With PET-MAD (a learned potential, free layers: 1), we obtain for O/Th(111) (ε = -1%) an adsorption energy ΔE_O at θ = 1/4 ML of -6.22 eV, an O adsorption energy (θ = 1/4 → 1/2 ML) of -6.31 eV, an incremental adsorption energy of O from 1/2 to 1 ML coverage of -6.43 eV and a perpendicular stretch frequency ν$_{⊥}$ of O adatoms at 1/4 ML of 366 cm-1.

With HSE06 (our DFT code), we obtain for O/Pt(111) an adsorption energy ΔE_O at θ = 1/4 ML of -1.10 eV, an O adsorption energy (θ = 1/4 → 1/2 ML) of -0.64 eV, an incremental adsorption energy of O from 1/2 to 1 ML coverage of 0.649 eV and a Δφ(θ = 1/4 ML) of 0.15 eV.

With r²SCAN (VASP), we obtain for O2 on Ru(0001), with oxygen at 3/4 ML an O$_{2}$ dissociation activation energy E$_{a}$ of 0.39 eV, an O$_{2}$ dissociative adsorption energy E$_{ads}$ of -3.27 eV and a WF before O$_{2}$ adsorption of 6.41 eV.

Calculations on a Σ3(112) grain boundary in W with Si for its tight atom, in a 2-fold cell with r²SCAN (VASP, on a learned potential's structure, mesh ang: 45) yield a grain boundary segregation energy per defect of -0.405 eV and a grain boundary excess energy of 0.613 J/m².

With PET-MAD (a learned potential), we obtain for Be hop along O–Ge–O (Ge for Si⁴⁺, Si(110)/SiO$_{2}$ interface, model B, ε = -4.0%, around site 8, θ(Si–O–Si) = 129°, 139°) a net energy change on hopping of 3.20 eV and a diffusion barrier of 3.35 eV.

Calculations on the antimony impurity in a cavity of the amorphous Ti$_{0.50}$(Si,Ge)0.50 overlayer at its contact with the Si$_{0.5}$Ge$_{0.5}$ substrate (site 1, neighbouring 3 Ti, 4 Ge and 4 Si, sample 21) with PET-MAD (a learned potential, unrelaxed) yield a segregation energy ΔE$_{seg}$ vs. bulk of 0.613 eV.

Calculations on O$_{2}$ on 1 ML W/Re(0001) at an oxygen coverage of 1/4 ML with the mean of r²SCAN and BEEF-vdW yield an O$_{2}$ dissociation activation energy E$_{a}$ of 0.00 eV, an O$_{2}$ dissociative adsorption energy E$_{ads}$ of -8.07 eV and a WF before O$_{2}$ adsorption of 5.11 eV.

With r²SCAN (our DFT code, four layers), we obtain for O/Cu(111) (ε = +2.7%) an adsorption energy ΔE_O at θ = 1/4 ML of -1.89 eV, an O adsorption energy (θ = 1/4 → 1/2 ML) of -0.66 eV and an incremental adsorption energy of O from 1/2 to 1 ML coverage of 0.793 eV.

With r²SCAN (our DFT code, on VASP's structure), we obtain for the S-on-Si substitution with 8 Ti and 1 Si neighbours in the film of the a-Ti$_{0.50}$Si$_{0.50}$-on-Si contact (site 5, sample 3) a segregation energy ΔE$_{seg}$ vs. bulk of -2.97 eV and an electron SBH shift of 0.149 eV.

With r²SCAN (our DFT code, unrelaxed), we obtain for sample 12 of Si$_{0.5}$Ge$_{0.5}$ contacted by amorphous Ti$_{0.50}$(Si,Ge)0.50 with the Si atom at site 2 of plane 3 (adjacent to 2 Ge and 2 Si) replaced by P a segregation energy ΔE$_{seg}$ vs. bulk of -0.504 eV and an electron SBH shift of -0.901 eV.

With r²SCAN, we obtain for a Σ9(114) grain boundary in Mo with S at interstitial site 1, C at interstitial site 3 and S at the tight substitutional site a grain boundary segregation energy per defect of -2.16 eV, a grain boundary expansion of 1.57 Å and a specific GB resistivity γ of 1.704 fΩ m².

Calculations on the As hop along Si(0)-Sn-O (Sn in place of Si(II), Si(001)/SiO$_{2}$ interface, model A, entry #32, r(Si-Si) = 2.36 Å, θ(Si-O-Si) = 142°) with HSE06 yield a formation energy (reference: atom in c-Si) of 0.63 eV, a net energy change on hopping of 1.31 eV and a diffusion barrier of 2.59 eV.

Calculations on sample 3 of Si$_{0.5}$Ge$_{0.5}$ contacted by amorphous Ti$_{0.33}$(Si,Ge)0.67 with the Si atom at site 1 of plane 1 (adjacent to 1 Ge and 3 Si) replaced by In with r²SCAN (VASP, relaxed, spin orbit: False) yield a segregation energy ΔE$_{seg}$ vs. bulk of -0.48 eV, an electron SBH shift of 0.292 eV and a dopant-induced volume change of 5.10 Å³.

Calculations on a (11-24) grain boundary in Ru with S in hole 2 with PET-MAD (a learned potential) yield a grain boundary segregation energy per defect of -1.02 eV, a grain boundary excess energy of 1.19 J/m² and a grain boundary expansion of 0.695 Å.

Calculations on Ga for Ge in the film (site 7, with 8 Ti and 1 Si as neighbours) at a contact of amorphous Ti0.62(Si,Ge)0.38 on Si0.5Ge0.5, sample 1 with PET-MAD (a learned potential, unrelaxed) yield a segregation energy ΔE$_{seg}$ vs. bulk of 0.515 eV.

Calculations on a Σ5(310) boundary in molybdenum where O occupies interstice 1, C occupies interstice 3 and a further C atom substitutes for the tight-site host atom with LDA (Quantum ESPRESSO, on a learned potential's structure) yield a grain boundary segregation energy per defect of -1.74 eV.

Calculations on O2 on a monolayer of Pt on Ru(0001), with oxygen at 1/4 ML with the mean of r²SCAN and BEEF-vdW yield an O$_{2}$ dissociation activation energy E$_{a}$ of 1.3 eV, an O$_{2}$ dissociative adsorption energy E$_{ads}$ of 0.634 eV and a WF before O$_{2}$ adsorption of 6.14 eV.

With PET-MAD (a learned potential), we obtain for a Σ9(114) grain boundary in Cu with S in hole 1 a grain boundary segregation energy per defect of 0.0730 eV and a grain boundary expansion of 0.845 Å.

Calculations on Mo Σ3(110) twist GB with C_i at site 1 with PET-MAD (a learned potential) yield a grain boundary segregation energy per defect of -0.599 eV, a grain boundary excess energy of 0.197 J/m² and a grain boundary expansion of 0.217 Å.

Calculations on sample 1 of Si$_{0.5}$Ge$_{0.5}$ contacted by amorphous Ti$_{0.62}$(Si,Ge)0.38 with the Si atom at site 2 of plane 4 (adjacent to 2 Ge and 2 Si) replaced by As with r²SCAN yield a dopant-induced volume change of 2.76 Å³, a residual energy E$_{res}$ after removing the dopant of 0.00091 eV and an abs(ΔV) remaining after removal of the dopant of 0.13 Å³.

With r²SCAN (our DFT code), we obtain for oxygen on Mo(110) at +6% strain an adsorption energy ΔE_O at θ = 1/4 ML of -4.23 eV, an O adsorption energy (θ = 1/4 → 1/2 ML) of -4.18 eV, an incremental adsorption energy of O from 1/2 to 1 ML coverage of -3.60 eV and a perpendicular stretch frequency ν$_{⊥}$ of O adatoms at 1/4 ML of 444 cm-1.

With r²SCAN (VASP, relaxed), we obtain for C in a void of the film (site 1, with 1 Ti as neighbours) at a contact of amorphous Ti0.50(Si,Ge)0.50 on Si0.5Ge0.5, wide sample 9 a segregation energy ΔE$_{seg}$ vs. bulk of 0.653 eV, an electron SBH shift of -0.0882 eV and a dopant-induced volume change of -0.849 Å³.

Calculations on boron migrating around site 34 along the O-Si⁴⁺-O linkage in -5.0%-strained thick rough Si(001)/SiO$_{2}$ interface model C (net charge +1, Si-O-Si angles of 150° and 149°) with PET-MAD (a learned potential) yield a net energy change on hopping of -1.13 eV and a diffusion barrier of 1.21 eV.

Calculations on oxygen on a monolayer of Pt on Ir(111), after 300 L of O2 at 600 K with the mean of r²SCAN and BEEF-vdW yield an adsorption energy of the last-adsorbed oxygen atoms of -0.636 eV and an average E$_{ads}$ of O of -0.567 eV.